Crystal & Symmetry & System & Functional & Remark & Result \\
\hline
La3PdAl3Si2 & P31m, no. 157 & copper substituting for silicon, 1-in-12 replacement & r2SCAN meta-GGA & - & lattice parameter a 7.226 Å; c 4.432 Å; average nearest-neighbor distance at the 9-coordinate dopant site 3.007 Å; relative change in volume per atom -0.294 % \\
Mg4Sc3Ag & P4/mmm, no. 123 & (110) surface plane, 12.3 Å slab & DFT (PBEsol) & - & surface energy σ 1.09 J/m² \\
Ag3Al & C2/c, no. 15 & (001) surface plane, 7.0 Å slab & HSEsol & doubtful & E_vac − EF 4.69 eV \\
AgNbS3 & Cmcm, no. 63 & - & r2SCAN meta-GGA & - & electronic density of states near the Fermi level (within about 0.4 eV) 0.066 states/eV per atom \\
AsTe2 & C2/m, no. 12 & chlorine substituting for tellurium (3-fold site), 1-in-24 replacement & rSCAN & - & calculated electronic gap between occupied and empty levels 0.000 eV \\
In2Ga6Se7S & P3m1, no. 156 & - & r²SCAN+D3(BJ) & - & lattice parameter a 3.793 Å; c 32.59 Å \\
Ba4Al3InSn4H4 & P3m1 & - & r2SCAN meta-GGA & - & electron effective mass 0.35 m0 \\
CsHO & Pnma & - & r²SCAN+rVV10 & - & calculated smallest valence-to-conduction band gap at the same k-point 4.386 eV \\
Mn4Co3 & R-3, no. 148 & chromium substituting for manganese (next to 6 Co and 2 Mn), 1-in-16 replacement & r²SCAN+rVV10 & doubtful & electronic density of states near the Fermi level (within about 0.4 eV) 0.748 states/eV per atom; degree of spin polarisation around EF 35.13 %; net spin magnetisation per cell 61.82 μ_B; max. atomic spin moment ms 3.468 μ_B \\
Ta7NbAu4 & I4mm, no. 107 & - & r2SCAN meta-GGA & - & crystal density 16.80 g cm⁻³; average distance from each atom to its closest neighbor 2.825 Å; lattice parameter a 4.754 Å; c 18.78 Å; mean bond length at the Nb site for 14-fold coordination 3.049 Å; mean bond length at the Ta site for 14-fold coordination 3.039 Å \\
Ba2CdPoO6 & Fm-3m, no. 225 & arsenic substituting for polonium, 1-in-4 replacement & DFT-LDA & doubtful: it includes the strain energy of another functional's geometry & energy of substitution -1.40 eV \\
Al7As3Sb4 & R3m, no. 160 & neutral antimony vacancy (site 3 of 4), 42-site supercell, all Δμ = 0 relative to the elemental phases & MACE-MPA-0 (machine-learned potential) & doubtful & formation energy E_f 2.41 eV \\